First-principles data

- bare amorphous Al2O3, reaction Ru(tmm)(CO)3 → Ru(tmm)(CO)2* + CO (Ru(tmm)(CO)3 = tricarbonyl(trimethylenemethane)ruthenium) at a full inhibitor layer of (dimethylamino)trimethylsilane (bound by SiMe3(NMe2) → SiC4H12N* + CH3*; 0.9 per nm²), 1.11 nm² cell: r2SCAN+rVV10 (remark: an unconfirmed saddle; one patch of a glass that a learned potential made) reacting Ru-O distance at the transition state 2.70 Å, reacting Ru-C distance at the transition state 2.78 Å
- methylated a-SiO2 (SiOCH model) with 2.8 Si-CH3 and 1.4 OH per nm², reaction [C2H3O2]* + Ru(acac)2(CO)2 → [C2H3O2]Ru(acac)2(CO)* + CO (Ru(acac)2(CO)2 = bis(acetylacetonato)dicarbonylruthenium) at a full inhibitor layer of acetic acid (bound by AcOH + OH* → C2H3O2* + H2O; 0.7 per nm²), supercell area of 1.45 nm²: r2SCAN+rVV10 (remark: one patch of a glass that a learned potential made; the slab may have a lower form) reacting Ru-O distance at the transition state 2.13 Å, reacting Ru-C distance at the transition state 2.56 Å
- hydroxylated rutile SnO2(110), with 4.7 terminal OH and 4.7 bridging OH per nm², reaction Ru(tmm)(CO)3 → Ru(tmm)(CO)2* + CO (Ru(tmm)(CO)3 = tricarbonyl(trimethylenemethane)ruthenium) at a full inhibitor layer of (dimethylamino)trimethylsilane (bound by SiMe3(NMe2) + H* → SiC3H9* + C2H7N; 2.3 per nm²), less one molecule per cell,, supercell area of 1.29 nm²: r2SCAN+rVV10 (remark: an unconfirmed saddle; sensitive to the slab's thickness) reacting Ru-O distance at the transition state 2.62 Å, reacting Ru-C distance at the transition state 2.63 Å
- clean (100) surface of TiN, reaction [C7H6O]* + Ru(tmm)(CO)3 → [C7H6O]Ru(tmm)(CO)2* + CO (Ru(tmm)(CO)3 = tricarbonyl(trimethylenemethane)ruthenium) at a full inhibitor layer of benzaldehyde (bound by benzaldehyde → benzaldehyde*; 2.2 per nm²), supercell area of 1.78 nm²: r2SCAN+rVV10 (remark: an unconfirmed saddle; other bonds change too) reacting Ru-O distance at the transition state 2.64 Å, reacting Ru-C distance at the transition state 2.60 Å